{"formula": "AlScCO", "sg": "#186", "case": "(101̄0)-oriented surface, another cut", "xc": "r²SCAN", "remark": "may be polar", "E_surf [J m⁻²]": 2.95}